orthorhombic Pd5Sn2 (101) surface in Pnma by r2SCAN -> surface energy γ 1.32 J/m^2
orthorhombic TiAlSi in Cmcm by r2SCAN -> volume per atom 14.9 Å3/atom
orthorhombic V72ZnGe23N24 in Fmm2 by r2SCAN (remark: the magnetic order is undecided) -> largest site-resolved magnetic moment 0.67 μB, μ_0M 0.01 T, magnitude of the spin polarization at the Fermi level 2 %
ZrSi2 in Cmcm, dilute Hf solute by r2SCAN -> dissolution energy of hafnium -1.68 eV, Hf solution enthalpy at saturation 0.03 eV, volume change per Hf solute atom -1.4 Å3